Computed values

crystal & space group & functional & remark & adsorption energy of O less that of OOH by RPBE [eV] \\
\hline
Cu₇Pt₂ & Fmmm, No. 69 & RPBE & −2.99 eV on another face & -2.35 \\
AsNiTa & Pnma, No. 62 & RPBE & −4.31 eV on another face & -3.15 \\